Calculated properties

With GGA-PBEsol, we obtain for a neutral vacant Al site (5-fold site) in Al₃Ga₄ZnSr₂ (space group P4̄m2, no. 115) (cell size N_atoms = 30) a density of states within about 0.4 eV of the Fermi level of 0.324 states/eV per atom.
Calculations on a (110) slab of GaAg₂PdF₆ (space group P1̄, no. 2) (film thickness 9.7 Å) with r2SCAN+SOC (remark: doubtful: it includes the strain energy of another functional's geometry) yield a surface energy of 0.47 J/m².
With MACE-MPA-0 (machine-learned potential), we obtain for a Cd dopant on a Ti site in AgTi₂ (space group I4/mmm, no. 139) (1-in-18 replacement) a substitution energy of 0.65 eV.
Calculations on a (101̄0) slab of AlFe₃Sc₂ (space group P6₃/mmc, no. 194) (film thickness 12.9 Å) with GGA-PBEsol yield a net magnetic moment of 0.66 μB per atom.